β-Nb2N (P-31m), W substituting for Nb, 1 in 18
functional: PBEsol
DOS within ~0.4 eV of E_F: 0.450 states/eV per atom